{"compound": "SnO₂ (amorphous)", "system": "reaction Sn-O + CH3OH → Sn-OCH3 + H-O of one molecule with one Sn-O bond, one site selected for a low-lying product, d(Sn–O) = 2.09 Å, ∠Sn–O–Sn = 106° and 124° involving this bond, attacked Sn with 6 O neighbors, leaving O with 3 Sn", "method": "r2SCAN on r2SCAN+rVV10 geometries", "remark": "barely checked against measurements; a learned potential made the glass; other bonds change too; probably about 0.2 eV too low, to judge by coupled cluster on molecules; the search is unsure in glasses with a metal; includes the molecule's move from another atom, where it may react more easily; a higher saddle may lie on the way", "reaction barrier measured from the molecule's most stable state beside the bond [eV]": 1.15}
{"compound": "In-Ga-Zn oxide (amorphous, 2:3:1 metal atomic ratio)", "system": "In atom (bonded to 7 O; to 6 O without the defect; 3.33 Å from the defect) at an O vacancy with one H 6.0 Å away (charge -1; as H on metal; the missing O was bonded to 1 In and 2 Ga; the metals nearest to the vacant site are In at 2.0 Å, Zn at 2.3 Å, Ga at 2.5 Å, Ga at 3.0 Å and In at 3.1 Å)", "method": "HSE06 on r2SCAN geometries", "remark": "such values missed their lab check, which had only other elements; a learned potential made the glass; it may ionize in a larger cell; metals trap two of the electrons, and in HSE06 such forms are almost never as stable as charge +1", "¹¹⁵In NMR quadrupolar coupling parameter C_Q [MHz]": 213}
{"compound": "isolated slab with 6 metal-atom layers built from bulk P21/c HfO₂ in the (1̄11) orientation", "system": "bare, defects per 44 Å²: 2 Lu on Hf and 1 V_O, dopant position: cation layer 2 (surface = 1)", "method": "r2SCAN+rVV10", "remark": "not checked against measurements; includes a move of the O vacancy to the surface", "minimum Lu–oxygen vacancy separation [angstrom]": 4.69}
{"compound": "A-La₂O₃", "system": "Cu(La), charge +2, spin 1, about C1 symmetry, nucleus: La with 7 O at 2.33 to 2.77 Å, 2.75 Å from the atom with the most spin", "method": "r2SCAN on HSE06 geometries", "remark": "a lower, rearranged state exists; the isotropic part lacks core polarization", "isotropic part of the ¹³⁹La hyperfine tensor [MHz]": -12.0, "¹³⁹La dipolar hyperfine term A_dip (A∥ = A_iso + 2A_dip) [MHz]": 0.91}
{"compound": "clean W(110) + 21.2 H/nm²", "system": "recoil ejection of W from the surface, kick along the outward normal to the W atom, which has 10 W-W and 4 W-H bonds to the surface and lies 1.21 Å below the highest atom, 0.85 nm² cell at 0 K, one trajectory after a recoil of 10.82 eV, the departing fragment being the kicked atoms with any ligands that hung on them, less any that have broken away", "method": "r2SCAN molecular dynamics", "surface-ward force on the departing fragment at 16.19 fs [eV/Å]": 3.34, "surface-ward force on the departing fragment at 33.79 fs [eV/Å]": 3.72, "surface-ward force on the departing fragment at 51.39 fs [eV/Å]": 3.17, "surface-ward force on the departing fragment at 73.39 fs [eV/Å]": 3.35, "surface-ward force on the departing fragment at 99.79 fs [eV/Å]": 3.38, "surface-ward force on the departing fragment at 137.19 fs [eV/Å]": 3.61}
{"compound": "a-In-Zn-O (cation ratio In:Zn = 1:2)", "system": "O atom (bonded to 2 In and 2 Zn; 3.96 Å from the defect) at an O vacancy with two H 4.1 and 4.2 Å away (charge 0; as two H on metals; the missing O was bonded to 4 In; the metals nearest to the vacant site are In at 2.3 Å, In at 2.6 Å, In at 2.6 Å, In at 2.8 Å and Zn at 3.0 Å)", "method": "LAK on r2SCAN geometries", "remark": "such values missed their lab check; a learned potential made the glass", "NQCC C_Q for ¹⁷O [MHz]": -2.41}
{"compound": "pristine anatase TiO₂(101)", "system": "Cl atom (bonded to Al) of intact adsorbed AlCl3, coverage 0.86 × 10¹⁴ cm⁻²", "method": "PBEsol ΔSCF on r2SCAN+rVV10 geometries", "remark": "its lab check passed, but had no case like this", "E_B(Cl 2p3/2) (adsorbate-free surface E_vac = 0, calibrated to one experimental line) [eV]": 204.23}
{"compound": "ZnF₂ (bulk)", "space_group": "P42/mnm", "system": "etch reaction ZnF2(s) + Hdmae(g) → ZnF(dmae)(g) + HF(g) (dmae = 2-dimethylaminoethoxide)", "method": "r2SCAN+rVV10", "total reaction energy per atom removed [eV]": 2.50}
{"compound": "GaAs", "system": "Se(As)–Cu(Ga) center, charge -1, atom: Cu with 3 As at 2.35 Å and 1 Se at 2.46 Å, part of the defect", "method": "PBEsol ΔSCF on r2SCAN geometries", "remark": "such values missed their lab check, which had only other elements; one k-point can split like atoms by about 0.3 eV", "Cu 2p BE shift referenced to the copper-on-gallium defect with charge -2 [eV]": 0.24}
{"compound": "a vacancy of O at the 180° domain wall on (010) in polar orthorhombic (Pca21) HfO2", "system": "with the tetragonal pattern kept and the polar layers in register, at +1% biaxial strain across the polar axis, charge +2, defect at (0.25, 0.75, 0.25) of the non-polar parent's cell, 3-fold O site, one defect per 53 Å² of wall", "method": "LDA on r2SCAN+rVV10 geometries", "remark": "not checked against measurements; the wall slides freely from some places; the wall is held partway through a step, so it depends on the defects' spacing; uncorrected for its images' field, which can attract the wall", "defect–domain-wall binding energy (positive = attractive) [eV]": 0.569}
{"compound": "the second intermediate in the aqueous cleavage of the Si-N bond of Si(OSiH3)(NH2)2-NHSiH3 (a cluster model of silicon oxynitride) by OH⁻ with N(CH3)4⁺", "system": "3 further explicit waters, etchant at 1 mol/L, its parts already together, associative path; at this point: adduct", "method": "ωB97M-V/SMD//B3LYP-D4", "Wiberg index of the scissile Si–N bond to the leaving group": 0.38, "IAO atomic charge at the Si centre [e]": 1.74, "net atomic charge of the leaving N from IAO population analysis [e]": -0.95}
{"compound": "a-In-Ga-O (cation ratio In:Ga = 1:2)", "system": "O atom (bonded to 1 In and 2 Ga; 3.00 Å from the defect) at interstitial H (charge -1; as H on metal; nearest metals Ga at 1.7 Å, In at 2.1 Å, Ga at 2.5 Å, Ga at 3.1 Å and Ga at 3.4 Å)", "method": "HSE06 on r2SCAN geometries", "remark": "such values missed their lab check; a learned potential made the glass; usually not the lowest form at this charge", "NQCC C_Q for ¹⁷O [MHz]": 4.27}
{"compound": "the gas-phase dissociative ionization e⁻ + VHEt3 → VEt3⁺ (rearranged) + H + 2 e⁻", "method": "CCSD(T)//ωB97X-D3(BJ)", "remark": "not checked against measurements; some of this molecule's thresholds have a large triples correction", "thermodynamic energy threshold E_thr at 0 K [eV]": 8.40}
{"compound": "near-interface Fe_Ga in an a-Al₂O₃/a-InGaZnO₄ stack", "system": "0.4 Å into the amorphous InGaZnO4 from interface 2, at a site bonded to 5 O, Fermi level at the VBM of amorphous InGaZnO4, against bcc Fe and α-Ga", "method": "HSE06 hybrid DFT", "remark": "one site in one model; a hybrid's energy for a metal is a doubtful reference; not checked against measurements", "ΔE_f, charge state +1 [eV]": -0.72, "ΔE_f, charge state 0 [eV]": 0.42, "ΔE_f, charge state -1 [eV]": 3.34}
{"compound": "single Rh-for-W substitution 1.2 Å under the terminating Si plane of tetragonal WSi₂(112)", "method": "r2SCAN+rVV10 on rescaled rev-vdW-DF2 geometries", "remark": "the same calculation in rev-vdW-DF2 missed its lab check on pure metals", "energy to replace one tungsten atom with rhodium using the elemental solids as reservoirs [eV]": -0.61, "ΔE_seg (this site minus the equivalent site at 5.1 Å depth) [eV]": -0.76}
{"compound": "bare MgO(100)", "system": "ordered monolayer of the thiol C8H18S (R-SH → RS* + H*, R = octyl, H* on a surface anion), 3.79 molecules per nm², 1 per cell", "method": "BEEF-vdW on rev-vdW-DF2 geometries", "remark": "not checked against measurements; protons moved, so the layer isn't quite the equation's product", "reaction energy per molecule relative to the uncoated surface and gas-phase molecules (negative = favorable) [eV]": -0.84}